When Cs3SbSe3 [P213, #198] is calculated with r²SCAN + spin-orbit coupling, the valence-band spin splitting is 12 meV, the valence-band spin-splitting strength αv is 0.15 eV Å and the spin splitting of the conduction band is 28 meV.
We ran r²SCAN + spin-orbit coupling on KBiP4O12 [P21] and found that its valence-band spin splitting is 6 meV, its spin splitting of the conduction band is 200 meV and its CB spin-splitting coefficient α is 0.83 eV Å.